First-principles data

- monoclinic HfO2 in P21/c, Cr on Hf's site, charge -2, spin 2, about C1 symmetry, nucleus: O with 3 Hf at 2.05 to 2.13 Å, 3.31 Å from the atom with the most spin: PBEsol on HSE06 geometries isotropic ¹⁷O hyperfine coupling a -1.51 MHz, axial ¹⁷O hyperfine coupling b (A∥ = a + 2b) -0.55 MHz, net spin on the atom (in its Voronoi cell) 0.018 electrons
- β-Ga2O3 in C2/m, interstitial Ga, charge +2, spin 1/2, about Cs symmetry, nucleus: O with 3 Ga at 1.82 to 1.84 Å, 1.82 Å from the atom with the most spin: DFT-HSE06 (remark: this charge is never the stable one) isotropic ¹⁷O hyperfine coupling a -86.6 MHz, axial ¹⁷O hyperfine coupling b (A∥ = a + 2b) -7.96 MHz, quadrupole coupling eQVzz/h of ¹⁷O 6.14 MHz, field-gradient asymmetry η 0.02, net spin on the atom (in its Voronoi cell) 0.057 electrons, net s spin on the atom (in its PAW sphere) 0.010 electrons
- α-quartz SiO$_{2}$ in P3$_{2}$21, No. 154, N–Cu complex ($\mathrm{N_{O}}$–$\mathrm{Cu_{i}}$), charge +2, spin 1, about C1 symmetry, nucleus: O with 2 Si at 1.68 Å and 1 Cu at 1.91 Å, 3.75 Å from the atom with the most spin: DFT-HSE06 isotropic ¹⁷O hyperfine coupling a -9.69 MHz, axial ¹⁷O hyperfine coupling b (A∥ = a + 2b) -3.92 MHz, quadrupole coupling eQVzz/h of ¹⁷O 5.11 MHz, field-gradient asymmetry η 0.62, net spin on the atom (in its Voronoi cell) 0.037 electrons, net s spin on the atom (in its PAW sphere) 0.002 electrons
- baddeleyite (ZrO$_{2}$), oxygen–zirconium divacancy ($\mathrm{V_{O}}$–$\mathrm{V_{Zr}}$), charge -3, spin 1/2, on the O site with 3 Zr at a mean 2.09 Å, about C1 symmetry, nucleus: O with 4 Zr at 2.11 to 2.30 Å, 2.11 Å from the atom with the most spin: DFT-HSE06 isotropic ¹⁷O hyperfine coupling a -3.48 MHz, axial ¹⁷O hyperfine coupling b (A∥ = a + 2b) -1.86 MHz, quadrupole coupling eQVzz/h of ¹⁷O -0.86 MHz, field-gradient asymmetry η 0.71, net spin on the atom (in its Voronoi cell) 0.013 electrons, net p spin on the atom (in its PAW sphere) 0.005 electrons
- InGaZnO$_{4}$ in P2/m, No. 10, vacancy–H complex ($\mathrm{V_{Zn}}$–$\mathrm{H_{i}}$), Ga and Zn ordered in rows, charge 0, spin 1/2, about C1 symmetry, nucleus: O with 1 Ga at 1.89 Å and 1 Zn at 2.00 Å, with the most spin: r2SCAN on HSE06 geometries (remark: this charge is never the stable one; in a test radical the isotropic part was over 25% off the all-electron value) isotropic ¹⁷O hyperfine coupling a -94.9 MHz, axial ¹⁷O hyperfine coupling b (A∥ = a + 2b) -118 MHz
- MgO in Fm-3m, vacancy of Mg next to interstitial H, charge 0, spin 1/2, about C4v symmetry, nucleus: O with 5 Mg at 2.14 to 2.23 Å, with the most spin: DFT-HSE06 (remark: HSE06, which gave the structure, may spread the hole too far) isotropic ¹⁷O hyperfine coupling a -46.1 MHz, axial ¹⁷O hyperfine coupling b (A∥ = a + 2b) -115 MHz, quadrupole coupling eQVzz/h of ¹⁷O -14.6 MHz, field-gradient asymmetry η 0.00, net spin on the atom (in its Voronoi cell) 0.778 electrons, net s spin on the atom (in its PAW sphere) 0.012 electrons
- θ-Al2O3 in C2/m, N on O's site, charge +2, spin 1/2, on the O site with 3 Al at a mean 1.83 Å, about C1 symmetry, nucleus: O with 4 Al at 1.81 to 2.10 Å, 3.01 Å from the atom with the most spin: DD-PBE0 on HSE06 geometries isotropic ¹⁷O hyperfine coupling a -3.56 MHz, axial ¹⁷O hyperfine coupling b (A∥ = a + 2b) -2.08 MHz, quadrupole coupling eQVzz/h of ¹⁷O -1.12 MHz, net spin on the atom (in its Voronoi cell) 0.011 electrons
- ordered Hf$_{0.5}$Zr$_{0.5}$O$_{2}$ in Pc, No. 7, Ga atom occupying a Hf lattice site, polar orthorhombic phase, Hf and Zr in alternate (001) planes, charge +1, spin 1, about C1 symmetry, nucleus: O with 1 Ga at 1.95 Å and 2 Zr at 2.05 to 2.20 Å, 2.73 Å from the atom with the most spin: r2SCAN on HSE06 geometries (remark: a lower, rearranged state exists; in a test radical the isotropic part was over 25% off the all-electron value) isotropic ¹⁷O hyperfine coupling a -4.03 MHz, axial ¹⁷O hyperfine coupling b (A∥ = a + 2b) -4.48 MHz